Simulation summary

[a study of an altermagnet's splitting in HSE06 (with r2SCAN's k-mesh correction)] K3CuMn2Te4 [Cm] (remark: from a coarse k-mesh): mean altermagnetic splitting in HSE06 = 0.084 eV
[a test of r2SCAN+U+rVV10's magnetic order (no splitting calculated)] LiVBr4 [P21/c]: mean altermagnetic splitting in HSE06 = 0.000 eV